{"formula": "ilmenite-type MnNiO3", "case": "[1-100] axis strained by +4.5%, remaining dimensions unchanged", "xc": "PW91", "remark": "not the ground state", "net magnetic moment μ [μ_B/atom]": 1.00, "expt.": "unstrained MnNiO3 (R-3): saturation moment per atom 0.088 μB (298 K, room temperature, not ground state)"}